Calculated properties

With RPBE//rev-vdW-DF2, we obtain for Ni(Me-amd)2 adsorbed on Ni-terminated δ-Ni2Si(100) (axes b < a < c) (Me-amd: N,N'-dimethylacetamidinate) (remark: the same calculation in rev-vdW-DF2 missed its lab check) a binding energy to the surface (negative if bound) of -1.92 eV and a formation energy relative to Ni(s), CH₄(g), NH₃(g) and H₂(g) of 10.18 eV. Calculations on adsorbed C₂H₄ on Si(111):CH₃ with every surface Si site bearing one CH₃ (coverage 0.87 per nm², intact) with RPBE-D3//r²SCAN+rVV10 (remark: not checked against measurements; at best metastable, as a reacted form is lower in r2SCAN+rVV10) yield a ΔE_ads (negative means binding) of -0.15 eV. With optB88-vdW//rev-vdW-DF2, we obtain for O2 adsorbed on Ru(10-15) precovered with 5.9 C2H5 per nm² (1.35 nm² cell) (remark: the same calculation in rev-vdW-DF2 missed its lab check on clean surfaces; it may split as it lands; the layer has a lower arrangement that the search missed; the search may have missed a lower arrangement of the layer) a binding energy to the surface (negative if bound) of -2.11 eV. Calculations on AlH3(N(CH3)3) adsorbed on Al-terminated RuAl(100) precovered with 22.3 Ru per nm² (1.07 nm² cell) with rev-vdW-DF2 (remark: this method missed its lab check on clean surfaces; a bond is so stretched that an adsorbate may be little more than its pieces; the program warned about an electronic state; a pose with a barely broken bond is lower; an adsorbed state may be short-lived; it may split as it lands; the layer is metastable) yield a binding energy to the surface (negative if bound) of -5.70 eV and an adsorption energy penalty vs. the clean surface (positive = weaker binding) of -3.59 eV.